Computed values

Formula, Space group, Case, Functional, Result
rhombohedral O1 Tl2, No. 166, uniaxial [11-20] strain of +1.5%, r2SCAN+D3(BJ), strain energy per atom 0.579 meV/atom; longitudinal stress in uniaxial tension (+) or compression (−) 0.602 GPa
Ti3AuIn2, P4/mmm, +3% biaxial strain in the (001) plane, PET-OMat-S (machine-learned potential), strain energy per atom 11.91 meV/atom; half-trace of the in-plane stress tensor (compression negative) 3.048 GPa
monoclinic B2 Cu2 S3 Se1, No. 7, uniaxial [100] strain of +3%, PET-MAD-S 1.6 (machine-learned potential), strain energy per atom 6.203 meV/atom; longitudinal stress in uniaxial tension (+) or compression (−) 4.597 GPa
cubic Fe4 Ti1 Zn1, No. 216, (110) in-plane biaxial strain of +1.6%, PET-OMat-S (machine-learned potential), strain energy per atom 5.745 meV/atom; half-trace of the in-plane stress tensor (compression negative) 4.511 GPa